Calculated properties

[GGA-PBEsol] Ir₂MnTe₆, film with its surfaces parallel to the (010) planes, ~8 Å thick, indexed on the ordered crystal's axes, outermost Ir replaced by Ru: work function = 4.73 eV
[PBEsol+DMFT] FeSn, (10-11) film, about 8 Å thick, with Ge for the outermost Sn: largest screened d-shell local moment in the paramagnetic phase = 1.892 μ_B, largest instantaneous d-shell moment m_inst = 2.354 μ_B, quasiparticle mass renormalisation = 3.813
[HSE06] cobalt pyrophosphate (space group P2₁/c, #14), neutral vacant oxygen site (site 3 of 4), supercell size: 44 atoms (remark: not the ground state): average displacement of first-nearest-neighbor atoms away from the defect site = -0.074 Å, largest displacement of a host atom = 0.603 Å
[HSE12] TaMn, (110) film, about 13 Å thick, with Co for the outermost Mn: work function = 4.68 eV
[HISS] ordered In₀.₈Al₀.₂Sb (100) (space group I-4m2, #119), t_film = 4.6 Å: E_vac − E_CBM = 3.59 eV
[r²SCAN+rVV10] ordered W₁.₅Mo₁.₅Ni (space group P4mm, #99), neutral vacant tungsten site (next to 4 Mo, 4 Ni and 4 W), vs. pure elements, 32 atoms/cell: E_form = 2.46 eV
[GGA-PBEsol] AlCo₃Hf₃In₂Ir₃ (space group Imm2, #44): bulk modulus K = 196 GPa
[r²SCAN] Sn2Se3 (space group Pnma), (010) surface, 6.0 Å film: γ_surf = 0.34 J/m^2
[r²SCAN] BrF₂HgRb (space group P2₁/m, #11): calculated band gap E_g = 2.88 eV
[BEEF-vdW] Ba₂Ge₃InZn₄ (space group P-4m2, #115), neutral vacant germanium site (4-fold site), supercell size: 30 atoms: density of electronic states g(E) within roughly 0.4 eV on either side of the Fermi level = 0.324 states/eV per atom
[PET-OMAD-S (machine-learned potential)] Pt7Sb (space group Fm-3m), neutral Pt-on-Sb antisite, 32-atom cell, Pt-rich: E_form = 0.41 eV
[HSE06] ordered In₀.₈Ga₀.₂As₀.₆Sb₀.₄ (010) (space group Cm, #8), t_film = 6.6 Å: E_vac − E_CBM = 4.32 eV
[EAM (force field)] CoNi₅Pt (space group R3m, #160): c44 = 62.23 GPa, Voigt-Reuss-Hill Poisson ratio ν_VRH = 0.329, longitudinal sound velocity v_l (polycrystalline) = 4.896 km s⁻¹, transverse elastic wave velocity in the polycrystal = 2.470 km s⁻¹, θ_D^el = 365.6 K
[HSE06] Cd₂HgS₃ (space group P6₃mc, #186), neutral sulfur-on-mercury antisite defect, vs. pure elements, 36 atoms/cell (remark: doubtful: it includes the strain energy of another functional's geometry): E_form = 2.32 eV
[MACE-MPA-0 (machine-learned potential)] NOZr₃ (space group R-3, #148): bulk modulus K = 188 GPa
[LDA] CuO₂Rb (100) (space group Cmcm, #63), t_film = 7.3 Å (remark: doubtful: it includes the strain energy of another functional's geometry): γ_surf = 0.33 J/m^2